Simulation summary

Q: What does r²SCAN+SOC give for a (110)-oriented surface of NbW2Mo (F-43m) (9.0 Å thin film) (remark: doubtful)?
A: The density of states within about 0.2 eV of the Fermi energy is 0.639 states/eV per atom.

Task: estimate the r2SCAN result for the (100) surface of TiAl8 (I4/mmm) (8.6 Å film) (remark: doubtful).
Answer: density of states within about 0.2 eV of the Fermi energy 0.596 states/eV per atom